## O vacancy adjacent to the Si(001)/SiO2 interface in model 3, 0.9 Å into the Si from interface 1, total charge +1, reaction: Si-H-Si → Si-Si + H on a nearby anion
HSE06 + transition-state theory with a kT/h prefactor results
remark: one path at one site in one model; not checked against measurements
log10 of the zero-point-energy-corrected forward reaction frequency in Hz (s⁻¹) at 125 °C: -9.2
log10 of the zero-point-energy-corrected forward reaction frequency in Hz (s⁻¹) at 400 °C: 0.1
decadic logarithm of the ZPVE-corrected rate constant of the reverse reaction in s⁻¹ at 125 °C: 1.8
decadic logarithm of the ZPVE-corrected rate constant of the reverse reaction in s⁻¹ at 400 °C: 6.5

## near-interface Si dangling bond backed by three C, SiO2 on the polar faces of 4H-SiC, model 3, 0.6 Å into the 4H-SiC from interface 1, the Si face, (0001), of 4H-SiC against SiO2, total charge 0, reaction: Si• + NH3 → Si-NH2 + H
HISS + transition-state theory with a kT/h prefactor results
remark: one path at one site in one model; the dangling bond's spin starts on another atom; the bonds that change differ from those named; the released atom ends up bonded, not free; not checked against measurements
log10 of the zero-point-energy-corrected forward reaction frequency in Hz (s⁻¹) at 125 °C: 5.2
log10 of the zero-point-energy-corrected forward reaction frequency in Hz (s⁻¹) at 400 °C: 8.6
decadic logarithm of the ZPVE-corrected rate constant of the reverse reaction in s⁻¹ at 125 °C: -11.7
decadic logarithm of the ZPVE-corrected rate constant of the reverse reaction in s⁻¹ at 400 °C: -1.4